First-principles data

## 4H-SiC [P63mc], B on Si's site next to interstitial F, in its lowest form at each charge
HSE06 results
remark: the pair may not be bound; not checked against measurements
lowest diagonal component of the elastic dipole tensor in its principal axes, for charge state -2 and a Fermi level at the valence band edge (positive if it swells the crystal): 1.3 eV
middle eigenvalue of the elastic dipole tensor, charge state -2, EF at the valence band maximum (positive for lattice expansion): 1.5 eV
highest principal component of the elastic dipole tensor, P_max (charge state -2, Fermi level at the valence band maximum, positive for expansion of the host): 10.8 eV

## aluminum nitride (AlN), Zn_Al, ground-state configuration in each charge state
r2SCAN results
remark: not checked against measurements
lowest diagonal component of the elastic dipole tensor in its principal axes, for charge state +1 and a Fermi level at the valence band edge (positive if it swells the crystal): -0.1 eV
middle eigenvalue of the elastic dipole tensor, charge state +1, EF at the valence band maximum (positive for lattice expansion): 5.7 eV
highest principal component of the elastic dipole tensor, P_max (charge state +1, Fermi level at the valence band maximum, positive for expansion of the host): 8.2 eV

## zinc-blende Si0.5Ge0.5, (O_i + P_Ge) complex, chemically ordered alloy, most stable configuration at every charge state
DD-r²SCAN results
remark: not checked against measurements
lowest diagonal component of the elastic dipole tensor in its principal axes, for charge state -1 and a Fermi level at the valence band edge (positive if it swells the crystal): -2.9 eV
middle eigenvalue of the elastic dipole tensor, charge state -1, EF at the valence band maximum (positive for lattice expansion): 0.3 eV
highest principal component of the elastic dipole tensor, P_max (charge state -1, Fermi level at the valence band maximum, positive for expansion of the host): 2.4 eV

## InGaZnO4 [P2/m], Ga on Zn's site, with its cations ordered, in its lowest form at each charge
r2SCAN results
remark: not checked against measurements
lowest diagonal component of the elastic dipole tensor in its principal axes, for charge state +1 and a Fermi level at the valence band edge (positive if it swells the crystal): -2.4 eV
middle eigenvalue of the elastic dipole tensor, charge state +1, EF at the valence band maximum (positive for lattice expansion): -1.5 eV
highest principal component of the elastic dipole tensor, P_max (charge state +1, Fermi level at the valence band maximum, positive for expansion of the host): 3.7 eV